- amorphous SiO2, one H2O molecule, at one cell's bottleneck, centred 2.48 Å from the nearest atom of the undisturbed glass, closest contact H to O 1.86 Å: PBE0-D3(BJ) on r2SCAN+rVV10 geometries (remark: the same calculation in r2SCAN+rVV10 missed its lab check on average over such films; a learned potential made the glass; the gas only turns or shifts at the saddle; the barrier is only a lower bound for its path; one of the path's saddles is unconfirmed, so the barrier may be too low; the top is approximate, as no saddle converged) bottleneck energy of the easiest permeation path through the glass, relative to the permeant in vacuum -0.15 eV, diffusion activation energy ED (maximum along the most favourable pathway through the glass, measured from the most stable site) 0.28 eV